Calculated properties

Within HSE06, HfNbSi2C4 (space group P3m1, trigonal) ((0001) biaxial strain, ε = -1.5%) is found to have a lowest q = 0 optical phonon frequency ν_opt (minus sign if imaginary) of 42.14 cm⁻¹.

Ba2Rh2Zn (space group R-3m, rhombohedral) was studied in PBEsol, where its formation energy per atom equals -0.26 eV atom⁻¹.

Experiment gives unstrained Mg2Si (antifluorite, Fm-3m) a band gap of 0.77 eV (0 K, indirect). Within HSE06, Mg2Si (magnesium silicide) (space group Fm-3m, cubic) (+2.4% [001] uniaxial strain) is found to have a calculated energy band gap of 0.50 eV.

Within vdW-DF-cx, SrCaNI (space group P-3m1, trigonal) ((0001) biaxial strain, ε = -1%) is found to have a ΔE vs. the undeformed cell of 1.954 meV/atom and an average in-plane stress (σxx + σyy)/2 (tensile > 0) of -1.252 GPa.